With HSE12, we obtain for Ti4CoGa3 (P4/mmm, #123) an average DOS within approximately ±0.2 eV of the Fermi level of 0.327 states/eV per atom.
With optB88-vdW, we obtain for TiTa2S2Se4 (P3m1, #156) an average DOS within approximately ±0.2 eV of the Fermi level of 0.750 states/eV per atom.
Calculations on Ta3W2 (I4/mmm, #139) with DFT-PBEsol yield an average DOS within approximately ±0.2 eV of the Fermi level of 0.854 states/eV per atom, a polycrystalline shear modulus in the Voigt-Reuss-Hill approximation of 68.65 GPa, an E_VRH of 188.5 GPa, a c11 of 359.8 GPa, a c12 of 189.8 GPa and a c13 of 192.6 GPa. When Ta0.6W0.4 (alloy, Im-3m) is measured, the Young's modulus is 290 GPa (polycrystal, powder metallurgy, read from smoothed curve).
Calculations on NaBaCdBi (P4/nmm, #129) with DFT (LDA) yield an average DOS within approximately ±0.2 eV of the Fermi level of 0.338 states/eV per atom.